RbCrP2Se3S4 [C2] by r2SCAN+rVV10 shifted to the HSE06 gap → refractive index at 589 nm (along c) 2.40, refractive index at 589 nm (along b) 2.57, refractive index at 589 nm (perpendicular to the bc plane) 2.72
Cs2MoBr5Cl [Fmm2] by r2SCAN+U+rVV10 shifted to the HSE06 gap → refractive index at 589 nm (along a) 2.25, refractive index at 589 nm (along b) 2.03, refractive index at 589 nm (along c) 2.12
KSrInAs2 [C2/m] by r2SCAN+rVV10 shifted to the HSE06 gap → refractive index at 589 nm (along b) 3.09, refractive index at 589 nm (at 11° from a) 3.23, refractive index at 589 nm (at 18° from c) 3.29
Cs3SbBr6 [P42/m] by r2SCAN+rVV10 shifted to the HSE06 gap → refractive index at 589 nm (across c) 2.07, refractive index at 589 nm (along c) 2.06
MnSb2S4 [C2/m] by r2SCAN+rVV10 shifted to the HSE06 gap → refractive index at 589 nm (at 51° from a) 2.93, refractive index at 589 nm (at 33° from c) 3.35, refractive index at 589 nm (nearly perpendicular to the ac plane) 3.39
C30H28Cu2N6O12 [P-1] by r2SCAN+rVV10 shifted to the HSE06 gap → refractive index at 589 nm (at 45° from c) 1.69, refractive index at 589 nm (at 52° from a) 1.82, refractive index at 589 nm (at 42° from b) 1.90
Cs2NaAlBi2 [Ibam] by r2SCAN+rVV10 shifted to the HSE06 gap → refractive index at 589 nm (along a) 3.61, refractive index at 589 nm (along b) 3.39, refractive index at 589 nm (along c) 3.82
RbCr5S8 [C2/m] by r2SCAN shifted to the HSE06 gap → refractive index at 589 nm (at 17° from a) 3.28, refractive index at 589 nm (at 32° from c) 3.32, refractive index at 589 nm (along b) 3.42
C8H18F6O6P2S2 [R-3m] by r2SCAN+rVV10 shifted to the HSE06 gap → refractive index at 589 nm (across c) 1.59, refractive index at 589 nm (along c) 1.57
FeAlBr6 [Cm] by r2SCAN+U+rVV10 shifted to the HSE06 gap → refractive index at 589 nm (along b) 1.83, refractive index at 589 nm (at 4° from a) 1.99, refractive index at 589 nm (nearly perpendicular to the ab plane) 2.06
ErYO2(CN2) [P3m1] by r2SCAN shifted to the HSE06 gap → refractive index at 589 nm (across c) 1.85, refractive index at 589 nm (along c) 2.21
LaPrGeCl2 [P3m1] by r2SCAN+rVV10 shifted to the HSE06 gap → refractive index at 589 nm (across c) 2.06, refractive index at 589 nm (along c) 3.53
C10H24BrN2NaO5 [C2] by r2SCAN+rVV10 shifted to the HSE06 gap → refractive index at 589 nm (at 13° from c) 1.61, refractive index at 589 nm (at 28° from a) 1.63, refractive index at 589 nm (along b) 1.64
Sc2(SeO3)3 [P63/m] by r2SCAN shifted to the HSE06 gap → refractive index at 589 nm (across c) 1.79, refractive index at 589 nm (along c) 1.88
MgSeO3 [Pnma] by r2SCAN shifted to the HSE06 gap → refractive index at 589 nm (along a) 1.82, refractive index at 589 nm (along b) 2.00, refractive index at 589 nm (along c) 2.00
Sr3Ga2N4 [Pnna] by r2SCAN shifted to the HSE06 gap → refractive index at 589 nm (along a) 2.41, refractive index at 589 nm (along b) 2.46, refractive index at 589 nm (along c) 2.38
triclinic Rb2Cr2O7 [P-1] by r2SCAN shifted to the HSE06 gap → refractive index at 589 nm (at 35° from c) 1.88, refractive index at 589 nm (at 38° from b) 1.93, refractive index at 589 nm (at 53° from a) 1.96
Sr4CaFe2O6S2 [P-4m2] by r2SCAN shifted to the HSE06 gap → refractive index at 589 nm (across c) 2.13, refractive index at 589 nm (along c) 2.04
Cs2Ag2HgCl6 [R-3m] by r2SCAN+rVV10 shifted to the HSE06 gap → refractive index at 589 nm (across c) 1.99, refractive index at 589 nm (along c) 1.89
MnTi3Sn2(PO4)6 [R3] by r2SCAN+U shifted to the HSE06 gap → refractive index at 589 nm (across c) 1.91, refractive index at 589 nm (along c) 1.94
MgMn2S4 [P2/m] by r2SCAN shifted to the HSE06 gap → refractive index at 589 nm (at 42° from c) 3.01, refractive index at 589 nm (along b) 3.71, refractive index at 589 nm (at 44° from a) 3.97
ZrTeO5 [C2/c] by r2SCAN shifted to the HSE06 gap → refractive index at 589 nm (along c) 1.94, refractive index at 589 nm (along b) 1.98, refractive index at 589 nm (perpendicular to the bc plane) 2.10
Li5PS4Cl2 [Amm2] by r2SCAN shifted to the HSE06 gap → refractive index at 589 nm (along a) 1.98, refractive index at 589 nm (along b) 2.01, refractive index at 589 nm (along c) 2.02
NaCuHf2Se5 [Cmcm] by r2SCAN shifted to the HSE06 gap → refractive index at 589 nm (along a) 3.38, refractive index at 589 nm (along b) 2.89, refractive index at 589 nm (along c) 3.58